With PBE, we obtain for monoclinic SnSi5GeC5 [Pm, no. 6] (remark: doubtful: it includes the strain energy of another functional's geometry) an energy of mixing from SnSi5Ge6 and SnSi5C6 in the Pm structure of 249.7 meV/atom.

With PBE+D3(BJ), we obtain for an ultrathin sheet of rhombohedral Ga2TeSe [R3m, no. 160] (4 monolayers) (remark: doubtful) an ionization potential of 4.17 eV.

Calculations on a (100)-oriented monoclinic TiGeSi surface [C2/c, no. 15] (slab thickness = 8.5 Å) with PBE yield a work function of 4.19 eV.

Calculations on a (010)-oriented film of FeSb2 (ca. 13 Å thick, outermost antimony exchanged for tin) with PBE yield a density of states within about 0.2 eV of the Fermi level of 0.804 states/eV per atom, a spin polarisation near the Fermi level of -29.97 % and a largest spin moment on one atom of 1.646 μB.

With PBEsol, we obtain for a (100)-oriented orthorhombic LiSnSb surface [Cmc2_1, no. 36] (slab thickness = 6.4 Å) an ionization potential of 3.97 eV.

Calculations on a (110)-oriented zinc-blende CuBr surface (slab thickness = 8.1 Å) with PBEsol+D3(BJ) (remark: doubtful: it includes the strain energy of another functional's geometry) yield a surface energy of 0.32 J/m².

With PBEsol, we obtain for a (0001)-oriented trigonal LiAg2 surface [P-3m1, no. 164] (slab thickness = 20.6 Å) a density of states within about 0.2 eV of the Fermi level of 0.270 states/eV per atom.

With r2SCAN, we obtain for orthorhombic Y3Sc3FeSb2 [Amm2, no. 38] a volume of 24.4 Å³ per atom.

With PBEsol, we obtain for Sn3Si5Ge4 [P31m] a volume of 24.4 Å³ per atom.

Calculations on orthorhombic WHfS4 [Pmma, no. 51] with PBE+D3(BJ) yield an energy of formation of -1.11 eV per atom.

Calculations on the (0001) surface of EuMg2Bi2 [P-3m1] (15.3 Å film) with PBEsol yield a work function of 3.14 eV.

With PET-OMat-S (machine-learned potential), we obtain for monoclinic Li4Cl3Br [C2/m, no. 12] an energy of formation of -1.88 eV per atom.

With MACE-MPA-0 (machine-learned potential), we obtain for Al3InSb3As [R3m] a shear modulus (Hill average) of 23.71 GPa, a Young's modulus (Hill average) of 61.61 GPa, a highest zone-centre vibration of the computed cell of 295.1 cm⁻¹ and an energy of mixing from Al3InSb4 and Al3InAs4 in the P-43m structure of 19.44 meV/atom.

With PBEsol, we obtain for a (110)-oriented zinc-blende BP surface (slab thickness = 6.4 Å) (remark: doubtful: it includes the strain energy of another functional's geometry) a surface energy of 2.17 J/m².

With HSE06@PBE, we obtain for an ultrathin sheet of monoclinic HfSSe [P2/m, no. 10] (4 monolayers) a computed band gap of 1.24 eV.

With PBEsol, we obtain for In substituting for Sn (site 2 of 2) in NaBiSn2O6 [R3] (1 in 6) a lattice constant a of 5.665 Å, a lattice constant c of 14.15 Å, a mean distance from the doped site to its 6 nearest neighbours of 2.178 Å and a change in volume per atom of 0.757 %.